When gaseous POCl3⁺ (doublet, cation of: phosphoryl chloride) is calculated with ωB97X-D3(BJ), the ∠(Cl–P–O)_max is 112 deg.
When gaseous POCl3⁻ (doublet, anion of: phosphoryl chloride) is calculated with ωB97X-D3(BJ), the ∠(Cl–P–O)_max is 110 deg.